bare α-Al2O3(0001), recoil ejection of Al from the surface, kick along the outward normal to the Al atom, which has 6 Al-O bonds to the surface and lies 1.01 Å below the highest atom, 1.37 nm² cell at 0 K, one trajectory after a recoil of 25.2 eV / r2SCAN molecular dynamics / vertical rise Δz of Al at 4.08 fs: 0.54 Å / vertical rise Δz of Al at 8.41 fs: 1.08 Å / vertical rise Δz of Al at 12.19 fs: 1.52 Å / vertical rise Δz of Al at 17 fs: 2.06 Å / vertical rise Δz of Al at 21.4 fs: 2.51 Å / vertical rise Δz of Al at 27.4 fs: 3.04 Å
bare Al(100) surface, recoil ejection of Al from the surface, kick 25° from the outward normal at a random open azimuth to the Al atom, which has 8 Al-Al bonds to the surface and is outermost, 1.27 nm² cell at 0 K, one trajectory after a recoil of 5.666 eV / r2SCAN molecular dynamics / vertical rise Δz of Al at 9.88 fs: 0.56 Å / vertical rise Δz of Al at 18.82 fs: 1.05 Å / vertical rise Δz of Al at 28.19 fs: 1.54 Å / vertical rise Δz of Al at 38.02 fs: 2.02 Å / vertical rise Δz of Al at 50.18 fs: 2.57 Å / vertical rise Δz of Al at 61.33 fs: 3.01 Å